Calculated properties

[r2SCAN+rVV10] planar-constrained hexagonal h-GaN with 8.33% of the cations replaced by Sr and 8.33% by Zr, fully relaxed, single Ga40Sr4Zr4N48 SQS: mean qB(Ga) = 1.66 e, mean qB(Sr) = 1.42 e, mean qB(Zr) = 2.34 e, mean qB(N) = -1.70 e
[r2SCAN+rVV10] cubic zinc-blende GaN with 4.17% of the cations substituted by Nd, fully relaxed, single Ga46Nd2N48 SQS: mean qB(Ga) = 1.65 e, mean qB(Nd) = 1.88 e, mean qB(N) = -1.65 e